Calculated properties

Calculations on the (001) β-TaNO surface (space group P2₁/c) (10.3 Å slab) with LDA yield a CBM depth below vacuum of 5.45 eV.
Calculations on a neutral Mg-on-Cd antisite (site 1 of 2) in Mg3Cd2Zn3Se8 (space group Cmm2) (32-atom cell) with GGA-PBE yield a computed largest E_g near the Fermi energy of 1.653 eV and a computed energy gap between occupied and unoccupied states of 1.653 eV.